Calculated properties

formula; symmetry; experiment; functional; remark; energy of formation [eV per atom]
CoSe; P63/mmc; formation enthalpy -14.6 kcal/mol, or -0.317 eV/atom (298 K); PET-OMat-S (machine-learned potential); -; -0.14
HgZn2Sn; F-43m; -; PET-OMat-S (machine-learned potential); -; 0.19
GaBN2; Pmm2; -; r2SCAN; doubtful: it includes the strain energy of another functional's geometry; -0.41
HfGeO4; P-4m2; -; PBEsol; doubtful: it includes the strain energy of another functional's geometry; -2.39
TiZr2HfN4; Pmm2; -; PBEsol; doubtful: it includes the strain energy of another functional's geometry; -1.96
NbOBr3; C2/m; NbOBr3 (phase not stated): formation enthalpy -179.3 kcal/mol (298 K); optB88-vdW; doubtful: it includes the strain energy of another functional's geometry; -1.74
SnHgNi2; P6mm; -; PBEsol; -; -0.13
Ta4Se7S; Cm; -; PBEsol; doubtful: it includes the strain energy of another functional's geometry; -0.87
WReCo2P2; Pmn21; -; PBE; -; -0.40
V3SnLi2O8; Cc; -; PBE+U; -; -2.44
Si3Sb4; P63/m; -; PET-OMat-S (machine-learned potential); -; 0.39
Sn3MoSe6Te2; Pm; -; PBEsol; doubtful: it includes the strain energy of another functional's geometry; -0.22
Sc3AlN4; R-3m; -; MACE-MPA-0 (machine-learned potential); -; -1.74
Li6CS; P-6m2; -; PET-OMat-S (machine-learned potential); -; -0.30
Ga3Al3As5Sb; Cm; -; r2SCAN; -; -0.47
IrNiSi2; Pmn21; -; PBE; -; -0.62
Cd2RhV; Fm-3m; -; LDA; doubtful: it includes the strain energy of another functional's geometry; 0.26
WMoSe4; P-6m2; -; LDA; -; -0.67
TaWSi4; Pmma; -; SevenNet-0 (machine-learned potential); -; -0.35
AlInScN3; I4mm; -; PBEsol; -; -0.96
Mg3AsH3; Pm-3m; -; PET-OMat-S (machine-learned potential); -; -0.05
Ge2Sc2Se5; P-3m1; -; rev-vdW-DF2; -; -1.04
BiInNi3; P-6m2; -; r²SCAN+rVV10; doubtful: it includes the strain energy of another functional's geometry; 0.09
TiPtSi4; R-3m; -; PBE; -; -0.35
VTi3S8; P2/m; -; LDA; doubtful: it includes the strain energy of another functional's geometry; -1.35
Pd2Co7Sn3; P3m1; -; PET-OMat-S (machine-learned potential); -; 0.02
NbBSn2; R3m; -; PBEsol; -; 0.14
3C-SiC; F-43m; formation enthalpy -62.7 kJ/mol (3C, 298 K); RPBE; -; -0.23
TiVO4; I-4m2; -; LDA; doubtful: it includes the strain energy of another functional's geometry; -2.97
MgGeN2; P3m1; -; PET-OMat-S (machine-learned potential); -; -0.43
LiHTaNbO6; R3; -; PBE; -; -2.25
CoRb2CsF6; P-1; -; PBE+U; -; -2.74